Simulation summary

Ag2AuPt(11-20) [P-6m2, #187], 8.4-Å-thick slab by EAM (force field) -> surface energy 1.4 J m-2
V3Ga2 [P4/mbm] by DFT-r2SCAN -> atomic volume 14 Å^3/atom
NiPtS2 [I4122, #98] by r²SCAN+rVV10 (remark: doubtful: it includes the strain energy of another functional's geometry) -> alloy formation enthalpy from the P42/mmc parent compounds PtS and NiS 13.61 meV atom⁻¹
HgZn4STe4 [R3m], (11-20) surface, 8.5 Å film by EV93 -> electron affinity χ 3.3 eV
Pt3S4Se4Ta [P3m1, #156], I_S center (site 4 of 4), 1 of 12 replaced by optB88-vdW -> mean density of states in a window of roughly ±0.4 eV centred on EF 0.220 states/eV per atom
PtPu2(001) [Pnma, #62], 18.4-Å-thick slab by DFT-PBEsol -> net magnetization 3.9 μ_B/atom
Ba3Nb2O9Sr [P-3m1, #164], Re_Nb center, Re doping level: 16.7% by DFT-r2SCAN (remark: doubtful: differences from other cells or methods may come from unequal k-meshes, smearings or other settings) -> largest local magnetic moment (spin contribution) 0.977 μ_B
NPtScTi2(100) [I4/mcm, #140], 8.5-Å-thick slab by GAM -> work function φ 3.1 eV
Ge3Ni2Sc(101) [I4/mmm, #139], 7.7-Å-thick slab by DFT-HSE06 -> mean density of states in a window of roughly ±0.2 eV centred on EF 0.417 states/eV per atom
UB12 [Fm-3m], (001) surface, 3.7 Å film by MS-PBEl (remark: doubtful: it includes the strain energy of another functional's geometry) -> surface energy 4.1 J m-2
GeSe2Te3Y6 [C2/m, #12] by SevenNet-0 (machine-learned potential) -> atomic volume 27 Å^3/atom
Ag3Cu4 [R3, #146], neutral V_Cu center (site 2 of 2), periodic cell with 28 atoms by DFT-PBEsol -> mean density of states in a window of roughly ±0.4 eV centred on EF 0.291 states/eV per atom
AsNbNi, (100) slab, ca. 9 Å thick, outermost arsenic exchanged for phosphorus by DFT-HSE06 -> work function φ 4.9 eV
AlFe2 [I4/mmm, #139] by rMS-RPBEl (remark: doubtful: it includes the strain energy of another functional's geometry) -> heat of formation -0.2 eV atom⁻¹
In2Ti3, (10-11) slab, around 8 Å thick, {411} surface in the parent cubic setting by MGGAC (remark: doubtful) -> work function φ 4.2 eV
Ba2Br2CN2 [C2/m, #12] by DFT-r2SCAN (remark: doubtful) -> direction-averaged hole mass mh (harmonic mean) 2.534 m₀
ScZn2Zr, (010) slab, around 14 Å thick, {110} surface in the parent cubic setting by DFT-HSE06 -> mean density of states in a window of roughly ±0.2 eV centred on EF 0.588 states/eV per atom
TiRu5Si4 [P4/mmm], (110) surface, 8.3 Å film by DFT-HSE06 -> mean density of states in a window of roughly ±0.2 eV centred on EF 0.282 states/eV per atom
Cd2Se2Te3Zn3(010) [Cm, #8], 6.4-Å-thick slab by PBEsol+D3 (remark: doubtful: it includes the strain energy of another functional's geometry) -> surface energy 0.6 J m-2
Mo3S3SeTe2 [Cm, #8], neutral Te_S center (site 2 of 2), periodic cell with 36 atoms by DD-RSH-CAM+SOC -> calculated maximum gap around the Fermi energy 1.115 eV, calculated electronic gap between occupied and empty levels 1.115 eV
A15 Nb3Rh, Ni_Rh center, 1 of 8 replaced by DFT-HSE06 -> energy of substitution 1.5 eV
In8NP7 [P3m1, #156] by DFT-r2SCAN -> mass per unit volume 4.925 g cm⁻³, average nearest-neighbor distance 2.431 Å, a 8.177 Å, lattice parameter c 6.692 Å, avg. distance from N to its 4 NNs 2.241 Å, avg. distance from P to its 4 NNs 2.550 Å
InGa3PSb3 [P1], (010) surface, 6.4 Å film by DFT-r2SCAN -> average nearest-neighbor distance 2.529 Å, distance between the top and bottom atomic planes of the slab 5.104 Å, shortest interatomic contact 2.334 Å
AsCl6Na2Rb [R-3, #148] by DFT-PBEsol -> calculated energy band gap 3.7 eV